DFT results

orthorhombic Bi₂GeO₅ (No. 36) by derived from HSE06 and from an estimate of the branch point (r²SCAN) -> shifted CNL position E_CNL − EC -1.480 eV
1L-hafnium disulfide/1L-bismuth oxyiodide by r²SCAN+rVV10 -> interlayer adhesion energy 12.4 meV Å⁻², interlayer spacing 3.55 angstrom, interface dipole 0.0842 eV
monoclinic Ta₅(NH₂)N₈ (No. 12) by r²SCAN -> net magnetic moment μ 0.0 μ_B/atom
orthorhombic magnesium orthosilicate (100) on top of orthorhombic copper zinc silicon sulfide (010), coincidence cell 2 by r²SCAN+rVV10 -> ideal work of separation (W_sep) 0.521 J/m2, shortest distance across the interface 2.09 angstrom, interface dipole -0.183 eV